DFT results

1. gamma-SeO2: r2SCAN + SOC spin-orbit-induced spin splitting in the valence band 5 meV, conduction-electron spin splitting 9 meV
2. Ba2CeTiO6 (space group C2/m): r2SCAN + SOC spin-orbit-induced spin splitting in the valence band 0.00 meV, α (VB spin splitting) 0.00 eV Å, conduction-electron spin splitting 0.00 meV, SOC-induced spin-splitting parameter α (conduction band) 0.00 eV Å
3. Zr2ON2 (space group P1, no. 1): r2SCAN + SOC spin-orbit-induced spin splitting in the valence band 3 meV, conduction-electron spin splitting 0.00 meV
4. C4H6LiN3O6 (space group P-1, no. 2): r2SCAN + SOC spin-orbit-induced spin splitting in the valence band 0.00 meV, α (VB spin splitting) 0.00 eV Å, conduction-electron spin splitting 0.00 meV, SOC-induced spin-splitting parameter α (conduction band) 0.00 eV Å
5. C12H38B4N2O6 (space group P-1, no. 2): r2SCAN + SOC spin-orbit-induced spin splitting in the valence band 0.00 meV, α (VB spin splitting) 0.00 eV Å, conduction-electron spin splitting 0.00 meV, SOC-induced spin-splitting parameter α (conduction band) 0.00 eV Å
6. CaAg2F4 (space group Cmmm, no. 65): r2SCAN + SOC spin-orbit-induced spin splitting in the valence band 0.00 meV, α (VB spin splitting) 0.00 eV Å, conduction-electron spin splitting 0.00 meV, SOC-induced spin-splitting parameter α (conduction band) 0.00 eV Å
7. Rb3PbSn2Cl9 (space group P-3m1, no. 164): r2SCAN + SOC spin-orbit-induced spin splitting in the valence band 0.00 meV, α (VB spin splitting) 0.00 eV Å, CB split-off energy 0.98 eV, conduction-electron spin splitting 0.00 meV, SOC-induced spin-splitting parameter α (conduction band) 0.00 eV Å
8. TeSe5 (space group C2, no. 5): r2SCAN + SOC spin-orbit-induced spin splitting in the valence band 230 meV, conduction-electron spin splitting 6 meV
9. RbScAs2O7 (space group P21/c, no. 14): r2SCAN + SOC spin-orbit-induced spin splitting in the valence band 0.00 meV, α (VB spin splitting) 0.00 eV Å, conduction-electron spin splitting 0.00 meV, SOC-induced spin-splitting parameter α (conduction band) 0.00 eV Å
10. Ba2Te2S5 (space group P-1, no. 2): r2SCAN + SOC spin-orbit-induced spin splitting in the valence band 0.00 meV, α (VB spin splitting) 0.00 eV Å, conduction-electron spin splitting 0.00 meV, SOC-induced spin-splitting parameter α (conduction band) 0.00 eV Å
11. La2AtBr5 (space group Pm): r2SCAN + SOC spin-orbit-induced spin splitting in the valence band 2 meV, α (VB spin splitting) 0.12 eV Å, conduction-electron spin splitting 1 meV
12. Cs3AtCl2 (space group P-3m1): r2SCAN + SOC spin-orbit-induced spin splitting in the valence band 0.00 meV, α (VB spin splitting) 0.00 eV Å, conduction-electron spin splitting 0.00 meV, SOC-induced spin-splitting parameter α (conduction band) 0.00 eV Å
13. CsH2AsO3S (space group Cm, no. 8): r2SCAN + SOC spin-orbit-induced spin splitting in the valence band 9 meV, α (VB spin splitting) 0.06 eV Å, conduction-electron spin splitting 0.00 meV
14. CsYSeS (space group P-3m1, no. 164): r2SCAN + SOC spin-orbit-induced spin splitting in the valence band 0.00 meV, α (VB spin splitting) 0.00 eV Å, conduction-electron spin splitting 0.00 meV, SOC-induced spin-splitting parameter α (conduction band) 0.00 eV Å
15. LaBO3 (space group Cmcm, no. 63): r2SCAN + SOC spin-orbit-induced spin splitting in the valence band 0.00 meV, α (VB spin splitting) 0.00 eV Å, conduction-electron spin splitting 0.00 meV, SOC-induced spin-splitting parameter α (conduction band) 0.00 eV Å
16. K2BiNpO6 (space group Fm-3m, no. 225): r2SCAN + SOC spin-orbit-induced spin splitting in the valence band 0.00 meV, α (VB spin splitting) 0.00 eV Å, conduction-electron spin splitting 0.00 meV, SOC-induced spin-splitting parameter α (conduction band) 0.00 eV Å